Compound	Space group	Case	Theory	Remark	Result
CuGaSiTe₄	I-4, No. 82	-	HSE06	-	calculated E_g 0.76 eV
InAl₃P₄	Pmc2₁, No. 26	-	HSE06	-	calculated E_g 2.47 eV
SrPoO₃	P2₁2₁2₁, No. 19	-	HSE06	-	calculated E_g 3.40 eV
Mg₃GaV₄P₁₆O₄₈	P2, No. 3	-	r2SCAN+U	the magnetic order is undecided	maximum local magnetic moment 2.26 Bohr magnetons; saturation magnetization 0.01 T; E(lowest non-FM order) − E(FM) -3.7 meV per magnetic atom
BaPdS	Cmcm	neutral S vacancy	r²SCAN	-	total magnetic moment difference (cell with one vacancy minus perfect cell) 0.00 Bohr magnetons
Lu₁₅AgBi₁₆O₄₈	P1, No. 1	-	r²SCAN	-	modulus of rigidity 40 GPa; Young modulus 97 GPa
NaSrTeF	P4/nmm, No. 129	-	r²SCAN	-	modulus of rigidity 20 GPa; Young modulus 52 GPa
Na₂BaTh₂N₄	R-3m, No. 166	-	r2SCAN+rVV10	-	theoretical density 7.43 g/cm^3; formation energy with respect to competing phases 60 meV atom⁻¹; crystal binding energy relative to isolated atoms 5.18 eV/atom